Computed values

At the WC level, a two-dimensional structure of Mo₃Se₅S (remark: doubtful) shows an electron affinity of 4.10 eV. At the PET-OMat-S (machine-learned potential) level, an ordered Ga₀.₇₅Al₀.₂₅P₀.₅As₀.₅(112̄0) slab (space group R3m) (3.9 Å thick film) shows a surface energy of 0.53 J/m². According to r²SCAN+D3(BJ), LaScBr₄Cl₂ (space group Pm) has a static permittivity of 9.6. According to DFT (PBEsol), ZnGeTe₃ (space group Pm) has a mean distance from Zn to its 5 nearest neighbours of 2.796 Å. At the r²SCAN+D3(BJ) level, a two-dimensional structure of ordered Zr₀.₅Ti₀.₅PCl (space group Pm) (1 layer thick) (remark: doubtful) shows an electron affinity of 4.81 eV. According to DFT-LDA, an ordered Al₀.₂₅Ga₀.₇₅N(0 1 0) slab (space group Cm) (7.9 Å thick film) has a calculated band gap of 2.02 eV. In the lab, Al0.25Ga0.75N (alloy, amorphous) shows an optical gap of 4.1 eV (film, from transmission cutoff near 300 nm, UV-visible transmission). According to r2SCAN meta-GGA, the Hᵢ⁰ defect in Nb₂CN (space group P3m1) (cell size N_atoms = 36) has a density of states within about 0.4 eV of the Fermi level of 0.526 states/eV per atom. At the PET-MAD-S 1.6 (machine-learned potential) level, the Ba(La) defect in LaVGe₃ (space group P6₃/mmc) (substitution level 1/6) shows a substitution energy of 1.23 eV.